Simulation summary

Formula & Space group & Case & Method & Remark & Result \\
\hline
bare (101) surface of anatase TiO$_2$ & - & surface O atom (bonded to 2 Ti, and to Al of the adsorbate; level with the adsorbate-free surface's top heavy atom) beside intact adsorbed AlMe2(OiPr), adsorbed at a surface density of 0.86 × 10¹⁴ per cm² & r2SCAN ΔSCF on r2SCAN+rVV10 geometries & its lab check passed, but had no case like this & E$_B$(O 1s) (adsorbate-free surface E$_{vac}$ = 0, calibrated to one experimental line) 536.04 eV; XPS chemical shift of O 1s from the substrate component 0.46 eV; O 1s CLS in the initial-state approximation, relative to the substrate peak 0.03 eV; relaxation contribution to the O 1s chemical shift with respect to the substrate peak 0.43 eV \\
In1 Sb1 & - & Be$_{\mathrm{In}}$ defect & r2SCAN+rVV10 with HSE06 band edges & this method missed its lab check & highest stable charge state 0.00 e; lowest stable net charge -1 e \\
zinc-blende AlAs & F-43m & Ti on Al's site, in its lowest form at each charge & HSE06 & not checked against measurements & trace of the relaxation volume tensor for q = +1, E$_F$ at the VBM 3.3 Å3; relaxation volume ΔV$_{rel}$ of the +1 charge state, Fermi energy at the conduction band edge -0.2 Å3; sensitivity of the defect formation energy to biaxial tensile strain in the (001) plane, charge state +1, electron chemical potential at the VBM -16 meV/%; first derivative of the defect formation energy with respect to tensile strain, [110] uniaxial stress, q = +1, Fermi level pinned at the top of the valence band -8 meV/% \\
amorphous indium gallium oxide with an atomic In:Ga ratio of 2:1 & - & O atom (bonded to 3 In and 1 Ga; 3.24 Å from the defect) at an O vacancy (charge 0; the missing O was bonded to 2 In and 1 Ga; nearest metals Ga at 1.6 Å, In at 2.0 Å, In at 2.6 Å, In at 3.1 Å and In at 3.4 Å) & r2SCAN & not checked against measurements; a learned potential made the glass; with the core hole its sign may differ & initial-state O 1s core-level shift (CLS) from the mean O binding energy in the defect-free film 0.24 eV; initial-state chemical shift of the O 1s XPS binding energy from the same atom's defect-free value -0.06 eV \\